r²SCAN+rVV10 gives the reaction O-Si(OEt)3* + H2O → O-Si(OH)(OEt)2* + EtOH (co-reactant's ligand exchange; following O-H* + Si(OEt)4 → O-Si(OEt)3* + EtOH; the grafted Si is bonded to one O of the surface) on SiO₂(101) surface (α-cristobalite) bearing 4.9 OH/nm² as single silanols (1.63 nm² surface cell) (remark: the saddle covers only part of the step) a minimum possible magnitude of the imaginary frequency at the saddle point of 668 1/cm.